We ran PBE on a sheet of HfZrSe4 (C2/m) (1 layer) and found that its CBM depth below vacuum is 5.21 eV.

When a (0 0 1) slab of CaC2-type barium peroxide (13.8 Å thick) is calculated with LDA, the CBM depth below vacuum is 2.52 eV.